Calculated properties

formula & symmetry & case & theory & remark & result & experiment \\
\hline
Cr2VW & Cmmm & - & r2SCAN meta-GGA & - & maximum local magnetic moment 1.86 μB; μ_0M_s 0.00 T; magnitude of the spin polarization at the Fermi level 0.00 %; FM stabilisation energy against the most favourable competing order -60 meV per magnetic atom & - \\
LiZr6TiB16 & P6/mmm & - & r2SCAN meta-GGA & - & volume 10.0 A^3/atom & - \\
FO3SrV & Pm & - & r2SCAN meta-GGA & - & ΔE_f -3.13 eV/atom & - \\
H2Se3Ti3 & P-62m & - & r2SCAN meta-GGA & - & shear modulus of elasticity 79 GPa; Young's modulus E 193 GPa & - \\
hexagonal Si2W & - & - & r2SCAN meta-GGA & - & bulk modulus K 238 GPa & Si2W (I4/mmm): bulk modulus = 222 GPa \\
Ba2FP & Pca21 & - & r2SCAN meta-GGA & - & volume 29.7 A^3/atom & - \\
TlSbTe2 & R-3m & - & r²SCAN+rVV10 & - & ΔE_f -0.25 eV/atom & - \\
MgO6SiY2 & P21/c & - & r²SCAN+U & - & theoretical bandgap 6.26 eV & - \\
rock-salt GeSe & Fm-3m & (311) surface & DFT (PBEsol) & perhaps lowered by a distortion & surface energy γ 0.36 J/m2 & - \\
BeZnSb2 & P42/mmc & - & r²SCAN+rVV10 & - & theoretical bandgap 0.00 eV & - \\
CuTe4Y2(100) surface & Fd-3m & - & r2SCAN meta-GGA & - & surface energy γ 0.40 J/m2 & - \\
Cr2GeMn & P-42m & - & r2SCAN meta-GGA & - & volume 14.9 A^3/atom & - \\